First-principles data

formation of rearranged OAc⁺ from Pt(OAc) by electron impact in the gas phase (other products: Pt + 2e⁻) was studied in CCSD(T)//ωB97X-D3(BJ) (remark: not checked against measurements; a ground state's spin is unsure), where its reaction threshold energy from thermochemistry at 0 K equals 10.71 eV.
rock-salt ZrN (r²SCAN geometry) was studied in r²SCAN + SOC + Boltzmann transport with a constant mean free path (remark: the same calculation in r2SCAN missed its lab check), where its Hall carrier concentration n$_H$ at 295 K (from the magnitude of the mean R$_H$) equals 5.11 ×10²² cm⁻³ and its carrier Hall mobility normalised to a mean free path of 1 nm at 295 K equals 1.81 cm²/(V s).
Within r²SCAN+rVV10, a Cl-for-Te substitution (ClTe) in hexagonal MoTe$_2$ (remark: this charge state isn't settled) is found to have a nearest-neighbor Cl-Mo distance (charge state 0) of 2.45 Å and a chlorine displacement from the lattice site in the 0 charge state of 0.27 Å.
The reaction RuCp2 → C10H9Ru* + H* (by C-H scission, on the surface's metal atoms; RuCp2 = bis(cyclopentadienyl)ruthenium) on Ru(0001), with a quarter layer of O in hcp hollows (2×2) (1.01 nm² cell) was studied in rev-vdW-DF2//r²SCAN+rVV10 (remark: r2SCAN+rVV10 missed its lab check on barriers), where its activation energy from the adsorbed state equals 0.37 eV and its transition-state energy referenced to the reactants at infinite separation equals -0.51 eV.
Within HSE06, an interstitial Cr atom ($\mathrm{Cr_{i}}$) in cubic TiSrO$_3$ in Pm-3m, No. 221 (remark: a lower state may be missing; less sure for a partly filled d or f shell; an unsure finite-size correction; the host's gap is unsure; this method missed its lab check) is found to have a transition level (5+/4+) above E$_v$ of 0.84 eV and a transition level (5+/4+) below E$_c$ of 2.49 eV.
Within PBEsol, an interstitial B atom ($\mathrm{B_{i}}$) in AlN (defect charge of +1) is found to have an on-site IFC of B (softest axis) of 5.2 eV/Å², an intermediate principal on-site spring constant k$_{mid}$ of boron of 5.2 eV/Å² and a B self-force constant along the stiffest principal axis of 72.5 eV/Å².
Within PBEsol, S at the Σ17 (530)[001] symmetric tilt boundary in bcc Mo (areal solute density 1/0.87 nm⁻²) (remark: the same calculation in r2SCAN missed its lab check) is found to have a segregation energy at the preferred site with respect to the substitutional position in bulk Mo (negative = exothermic) of -2.20 eV.
A Ga atom (neighbours O at 1.84, 1.85 and 1.88 Å; H at 1.54 Å; nearest metal Ga at 3.02 Å; 1.54 Å from the defect) at interstitial H (charge -1; as H on metal; nearest metals Ga at 1.5 Å, Zn at 2.5 Å, In at 2.5 Å, Ga at 3.0 Å and Zn at 3.4 Å) in amorphous In-Ga-Zn oxide (In:Ga:Zn = 1:3:2) was studied in r²SCAN (remark: such values missed their lab check; a learned potential made the glass; usually not the lowest form at this charge), where its C_Q (e²qQ/h) of ⁷¹Ga equals -23.0 MHz and its electric field gradient asymmetry parameter equals 0.53.
Within a collision-limit estimate on ωB97M-V//PBE0-D3(BJ), the gas-phase reaction GeCl3(OEt) → GeCl2(OEt) + Cl (remark: not checked against measurements) is found to have a log10 of an upper bound on the high-pressure rate constant in s⁻¹ at 200 °C of -24.2, a log10 of an upper bound on the high-pressure rate constant in s⁻¹ at 300 °C of -16.9 and a log10 of an upper bound on the high-pressure rate constant in s⁻¹ at 400 °C of -11.8.
the gas-phase reaction FeCp2 + H2O → FeCp(OH) + CpH was studied in transition-state theory on ωB97M-V//PBE0-D3(BJ) (remark: not checked against measurements; unsure, as CCSD(T) disagrees; spin-contaminated; the products need a change of spin; the barrier from the reactants' complex may be much higher), where its log10 k$_{eff}$ (s⁻¹) per molecule at 100 Pa co-reactant pressure and 200 °C equals -17.3, its log10 k$_{eff}$ (s⁻¹) per molecule at 100 Pa co-reactant pressure and 300 °C equals -13.5 and its log10 k$_{eff}$ (s⁻¹) per molecule at 100 Pa co-reactant pressure and 400 °C equals -10.9.
Within r²SCAN+rVV10, a free-standing (101) film of 8 cation layers cut from polar orthorhombic (Pca21) ZrO2 (polar axis c, with 1 × (F⁻ added on the positive face and O replaced by F on the negative face) per 37 Å² cell) (remark: not checked against measurements) is found to have an average nearest-neighbour bond length in cation plane 7 starting from the polarisation's positive face of 2.145 Å and an average nearest-neighbour bond length in cation plane 8 starting from the polarisation's positive face of 2.060 Å.
Within RPBE//rev-vdW-DF2, the decomposition Al(CH$_3$)Cl* → Al(CH$_3$)* + Cl* over Al-terminated γ-TiAl(110) is found to have an activation energy (E$_a$) relative to the adsorbed reactant state of 0.16 eV.
the sublimation Os2(C5HF6N2)2(CO)6(s) → Os2(C5HF6N2)2(CO)6(g) (C5HF6N2 has SMILES FC(F)(F)c1cc(C(F)(F)F)[n-]n1) (molecular solid, P-421m, 2 f.u. per primitive cell) was studied in rev-vdW-DF2 (remark: this method missed its lab check on differences between like compounds; this functional's sublimation energies depend on the pseudopotentials), where its electronic sublimation energy (no vibrational corrections) equals 123.4 kJ mol⁻¹, its solid-to-gas enthalpy change at 298 K equals 118.7 kJ mol⁻¹, its negative of the intermolecular lattice energy equals 127.5 kJ mol⁻¹ and its ΔE$_{intra}$ (crystal conformation → relaxed gas-phase conformation) equals -4.1 kJ mol⁻¹.
The Si vacancy (VSi) in hafnon (HfSiO$_4$) (charge -2, spin 1, about C2 symmetry, nucleus: Si with 4 O at 1.62 to 1.63 Å, 3.73 Å from the atom with the most spin, mean of 2 alike) was studied in HSE06 (remark: this charge is never the stable one), where its spin density integrated over the atom's Voronoi cell equals 0.009 electrons, its N$_s$↑ − N$_s$↓ in the atom's PAW sphere equals 0.003 electrons, its p-orbital spin population in the atom's PAW sphere equals 0.006 electrons and its d-orbital spin population in the atom's PAW sphere equals 0.003 electrons.
solid Al(OtBu)3(C2H7N) (C2H7N has SMILES CNC) (molecular crystal (hypothetical), prototype: Ga analogue, space group: P21/c, f.u. per primitive cell: 4, disorder: approximated by an ordered model) was studied in PBE0-D4//rev-vdW-DF2 (remark: the same calculation in rev-vdW-DF2 missed its lab check on differences between like compounds), where its electronic sublimation energy (no vibrational corrections) equals 101.9 kJ mol⁻¹, its sublimation enthalpy at 298 K, estimated as the static lattice energy magnitude minus 2RT equals 96.9 kJ mol⁻¹ and its D4 term of the sublimation energy excluding zero-point and thermal effects equals 105.1 kJ mol⁻¹.
The reaction Si-O + HF → Si-F + H-O of one molecule with one Si-O bond in Si$_4$O$_5$N$_2$ in non-crystalline form (attack at Si bearing 2 O and 2 N, leaving O attached to 2 Si with a bond angle of 91°, at one 1.65 Å bond selected for a low-energy product) was studied in r²SCAN+rVV10 (remark: a learned potential made the glass; the attacked bond doesn't fully break), where its change in zero-point energy from the isolated gas molecule and empty glass to the transition state equals 0.04 eV and its zero-point vibrational energy correction to the reaction energy (isolated molecule and bare glass as reactants) equals 0.12 eV.
V_O–S complex near the a-Al$_2$O$_3$/a-InGaZnO$_4$ interface (1.5 Å into the a-InGaZnO$_4$ from interface 1) was studied in HSE06 (remark: one site in one model; a nearby site is lower; a lower state of another sort isn't counted; a lower structure may be missing; not checked against measurements), where its energy required to remove the S atom to a free neutral atom at fixed defect charge +2 equals 2.90 eV, its E$_{bind}$ of S (isolated-atom reference, positive = stable against loss of the atom), E$_F$ at the amorphous InGaZnO$_4$ VBM equals 2.90 eV, its binding energy of S relative to a free S atom (positive if bound), Fermi level at midgap of amorphous InGaZnO$_4$ equals 2.90 eV and its detachment energy of sulfur as a free atom when the Fermi level lies at the conduction band edge of amorphous InGaZnO$_4$ equals 4.36 eV.
Within PBE0-D3(BJ), the gas-phase reaction InH3 + H2S → InH2(SH) + H2 (remark: not checked against measurements) is found to have a ΔH$_{rxn}$ at 298 K of -83.8 kJ mol⁻¹ and a reaction entropy change at 298 K, 1 bar of -14 J/(mol K).
Within ωB97M-V//r²SCAN+rVV10, RuO4 adsorbed on a full inhibitor layer of HCOOH (bound by HCOOH + OH* → CHO2* + H2O; 1.4 per nm²), less one molecule per cell, on SiOCH, modeled as methylated amorphous SiO$_2$ with 2.8 Si-CH$_3$ and 1.4 OH per nm² (cell footprint 1.45 nm²) (remark: not checked against measurements; one patch of a glass that a learned potential made; the slab may have a lower form) is found to have an adsorption energy for molecular (undissociated) adsorption, negative if favourable of -0.56 eV.
Within ωB97M(2)//PBE0-D3(BJ), the gas-phase reaction [BCl2I]2 → 2 BCl2I (remark: not checked against measurements; the dimer is a loose pair) is found to have a heat of dissociation at 298 K of 10.4 kJ mol⁻¹.
Within HSE06 on r²SCAN+rVV10 geometries, a 3-layer MoSe$_2$ nanosheet with AbA CaC AbA interlayer registry (site order: bottom to top, uppercase = anion) (remark: not checked against measurements) is found to have a layer 2 character of the conduction-band minimum (bottom layer = 1) of 55 % and a layer 3 character of the conduction-band minimum (bottom layer = 1) of 23 %.
wurtzite AlN doped with 16.7% Gd on the cation sites ((0001) growth plane, +3% biaxial strain, disorder represented by a single quasi-random Al$_{40}$Gd$_8$N$_{48}$ supercell) was studied in r²SCAN+rVV10 (remark: this method missed its lab check), where its k$_t$^2 equals 14.5 %.
SiH$_2$I$_2$ on tetragonal WSi$_2$(112) with Si termination was studied in rev-vdW-DF2, where its longest intra-adsorbate I-Si bond length equals 2.47 Å and its d(Si–H) in the adsorbate equals 1.49 Å.
Within ωB97X-D3(BJ), gaseous Ru(Me-amd)(CO)⁻ (triplet, anion of: carbonyl(N,N'-dimethylacetamidinato)ruthenium) is found to have a zero-point energy correction of 3.754 eV.
Within ωB97M-V//ωB97X-D3(BJ), gaseous HfCl2(NEt2) (name: dichloro(diethylamido)hafnium) (remark: not checked against measurements) is found to have an ionisation energy (vertical) of 6.90 eV, an IE_ad (rearranged cation structure) of 6.29 eV, a vertical first electron affinity of 0.73 eV, an adiabatic EA of 0.84 eV and an anion VDE of 1.05 eV.
The reaction RuCp2 → C10H9Ru* + H* (by C-H scission; RuCp2 = bis(cyclopentadienyl)ruthenium) on amorphous WO$_3$ surface bearing 4.1 OH groups per square nanometer, a model of the native oxide on W metal (cell footprint 1.46 nm²) was studied in HSE06-D3(BJ)//r²SCAN+rVV10 (remark: r2SCAN+rVV10 missed its lab check on barriers; one patch of a glass that a learned potential made), where its activation energy from the adsorbed state equals 1.58 eV and its transition-state energy referenced to the reactants at infinite separation equals 0.68 eV.
the reaction Rh(EtCp)(chd)* + O* → Rh(cyclo[CH2CHCHCHCHCH])(EtCp)* + OH* on Rh(211) (chd: 1,3-cyclohexadiene) was studied in harmonic transition-state theory on r²SCAN+rVV10//rev-vdW-DF2 (remark: the same calculation in rev-vdW-DF2 missed its lab check on barriers; a bond is so stretched that an adsorbate may be little more than its pieces; the barrier may be too low, as DFT didn't follow the whole path; a much lower path may exist; the slab's lower magnetic state isn't used), where its log10 of the reverse rate constant in s⁻¹ at 300 °C, per site at unit coverages equals -20.4.
The F-C pair (FO–CAl) in corundum (Al$_2$O$_3$) (charge 0, atom: F with 3 Al at 1.84 to 2.09 Å, part of the defect) was studied in HSE06 ΔSCF on r²SCAN geometries (remark: such values missed their lab check, which had only other elements), where its F 1s core-level shift with respect to F_O in the +1 charge state equals -0.71 eV.
Within rev-vdW-DF2, the reaction Ta(N(CH3)2)3N* + H* → Ta(N(CH3)2)2N* + HN(CH3)2* on N-terminated ε-TaN(10-11) (remark: this method puts whole depositions too far uphill) is found to have a reaction energy at infinite separation of the adsorbed species of -0.16 eV.
Antisite Zn on the In sublattice (ZnIn) in ZnGaInO$_4$ in P2/m, No. 10 (Ga and Zn ordered in rows, charge 0, spin 1/2, on the In site with 6 O at a mean 2.19 Å, about C2h symmetry) was studied in HSE06, where its total gallium spin population equals 0.00 electrons, its total indium spin population equals -0.01 electrons, its total oxygen spin population equals 0.90 electrons and its total zinc spin population equals 0.12 electrons.
gaseous HfCl3(dmp) (name: trichloro(3-dimethylaminopropyl)hafnium) was studied in binary-encounter-Bethe (BEB) theory on Hartree-Fock orbitals with an ωB97M-V threshold (remark: not checked against measurements; Hartree-Fock's electronic state may differ from DFT's), where its total EI cross section (10 eV) equals 0.108 Å², its total EI cross section (12 eV) equals 0.474 Å², its total EI cross section (15 eV) equals 3.01 Å², its total EI cross section (20 eV) equals 9.19 Å², its total EI cross section (30 eV) equals 18.1 Å² and its total EI cross section (50 eV) equals 25.6 Å².
[CoCl(OH)(H$_2$O)$_4$]⁺ in aqueous solution (singlet state, octahedral geometry) was studied in B3LYP-D4/C-PCM with no outer waters (remark: a closed shell was kept, though an open one is lower; a species may have a lower form), where its cobalt–chlorine bond length equals 2.229 Å, its Co–O distance to the hydroxido ligand equals 1.839 Å, its d$_{min}$(Co–OH2) equals 1.934 Å and its longest Co–water bond distance equals 1.992 Å.